{"formula": "monoclinic K2Zn2O3", "sg": "P21/c", "xc": "PBE", "remark": "doubtful: it includes the strain energy of another functional's geometry", "formation energy from the elements [eV atom⁻¹]": -1.34}
{"formula": "monoclinic Ti2WSi3Ge3", "sg": "C2", "xc": "r²SCAN", "formation energy from the elements [eV atom⁻¹]": -0.32}